When Ge3WN4 [P63, #173] is calculated with DFT (r2SCAN), the density is 4.92 g/cm³, the energy above competing phases is 331 meV/atom and the cohesive energy is 4.78 eV/atom.

When ScCr2As2 [Cmcm] is calculated with r2SCAN+rVV10, the density is 5.79 g/cm³, the energy above competing phases is 121 meV/atom, the cohesive energy is 4.25 eV/atom and the states at Fermi level is 0.48 per eV per atom.

We ran DFT (r2SCAN) on cubic perovskite PbTiO3 and found that its density is 8.26 g/cm³, its energy above competing phases is 30 meV/atom and its cohesive energy is 5.72 eV/atom. Experiment gives PbTiO3 (P4mm) a density of 7.78 g/cm³ (ceramic).

When Ta2Mn3Fe intermetallic [Amm2, #38] is calculated with DFT (r2SCAN), the density is 11.82 g/cm³, the cohesive energy is 5.13 eV/atom and the states at Fermi level is 0.63 per eV per atom.